DFT results

MnPd8 (I4/mmm, tetragonal)
functional: HSE06
density of states within about 0.2 eV of the Fermi level: 0.464 states/eV per atom
spin polarisation near the Fermi level: -57.93 %
largest spin moment on one atom: 4.440 μB

Ta6PtAg (Pm-3, cubic)
functional: PBEsol
remark: without LO-TO splitting
highest zone-center phonon: 241 cm⁻¹

Cu2OSe (Cc)
functional: r2SCAN+rVV10
density of states within about 0.2 eV of the Fermi level: 0.855 states/eV per atom

RbKAu2C4 (P-4m2, tetragonal)
functional: PBEsol
remark: doubtful
hole mass (harmonic mean over directions): 0.690 m_e

KLaSe2 (P-3m1, trigonal)
functional: B3LYP
calculated smallest direct gap: 3.928 eV

CsGdO2 (P6_3/mmc, hexagonal)
functional: HSE06
magnetic moment: 1.75 μB per atom

Na4BaSb2 (R-3m, rhombohedral)
functional: PET-MAD-S 1.6 (machine-learned potential)
elastic constant C44: 15.39 GPa
Poisson's ratio (Hill average): 0.195
longitudinal speed of sound in a polycrystal: 3.652 km/s
transverse speed of sound in a polycrystal: 2.247 km/s
elastic Debye temperature: 233.5 K

K2MgSnS4 (I-42m, tetragonal)
functional: PBEsol
lowest optical phonon at the zone centre (negative if imaginary): 85.14 cm⁻¹
mean electronic relative permittivity: 4.720
long-wavelength refractive index (mean over directions): 2.172
birefringence (extraordinary less ordinary index): 0.164

BaMgPH (P6_3mc, hexagonal), (0001) plane strained biaxially by -3%
functional: HSE06
remark: without LO-TO splitting
highest zone-center phonon: 1200 cm⁻¹

FrCs3I4 (Cmmm, orthorhombic)
functional: PBEsol
remark: doubtful
hole mass (harmonic mean over directions): 1.114 m_e

Ge3Si6C (Cm)
functional: HSE06
calculated smallest direct gap: 0.955 eV
hole mass (harmonic mean over directions): 0.207 m_e

Y3PtNi2 (P4/mmm, tetragonal)
functional: MACE-MPA-0 (machine-learned potential)
remark: without LO-TO splitting
highest zone-center phonon: 149 cm⁻¹

Y2ScPt6Pd3 (C2/m), +0.75% biaxial strain in the (010) plane
functional: PBEsol
volume: 16.4 Å³ per atom

ordered Cs0.5K0.5H (R3m, rhombohedral), fixed CsRbH2 cell
functional: r²SCAN
lowest optical phonon at the zone centre (negative if imaginary): 47.01 cm⁻¹
mean electronic relative permittivity: 2.725
long-wavelength refractive index (mean over directions): 1.651
birefringence (extraordinary less ordinary index): 0.023

MoMnFeAl (P4mm, tetragonal)
functional: mBEEF
density of states within about 0.2 eV of the Fermi level: 0.417 states/eV per atom
mean Fermi velocity: 2.705 10⁵ m/s

B1 lead(II) selenide, (110) plane strained biaxially by -1%
functional: rev-vdW-DF2
calculated band gap: 0.22 eV
experiment: unstrained PbSe (Fm-3m): band gap = 0.27 eV (approximate)

CuAl (Pmmm, orthorhombic), fixed PtAl cell
functional: PET-OMAD-S (machine-learned potential)
remark: doubtful: this method may have relaxed the cell to another structure than the given one
lowest optical phonon at the zone centre (negative if imaginary): 189.6 cm⁻¹

RhCu3 (Cmmm)
functional: r²SCAN
density: 10.01 g/cm³
mean distance to the nearest neighbour: 2.572 Å
lattice constant a: 5.226 Å
lattice constant b: 7.182 Å
lattice constant c: 2.594 Å
mean distance from the Rh site to its 12 nearest neighbours: 2.582 Å

ZrClBr2 (Ama2, orthorhombic)
functional: r2SCAN+D3(BJ)
volume: 29.6 Å³ per atom

HfZrTa2Ge2 (I4mm, tetragonal), uniaxial strain ∥ [110]: +1%
functional: MACE-MPA-0 (machine-learned potential)
remark: without LO-TO splitting
highest zone-center phonon: 225 cm⁻¹

K2YInO4 (P2/m)
functional: r2SCANh
calculated smallest direct gap: 4.139 eV

Ca2AlBiO6 (I4/m)
functional: r2SCAN+D3(BJ)
volume: 11.6 Å³ per atom

Mo6B3C (Amm2, orthorhombic), -1.5% biaxial strain in (001), no Poisson relaxation
functional: r²SCAN
mean distance to the nearest neighbour: 2.177 Å
longest distance from C to its first shell of neighbours: 2.391 Å

SO2Cl2 (sulphuryl chloride) (Fdd2, orthorhombic), under an applied pressure of 2 GPa
functional: r2SCAN+D3(BJ)
calculated band gap: 4.38 eV